Calculated properties

Calculations on a neutral Al vacancy (next to 2 Ag and 10 Al) in AgAl3 (space group Cmmm) (32-atom cell) with SCAN yield a density of states N(E) averaged over approximately EF ± 0.4 eV of 0.352 states/eV per atom.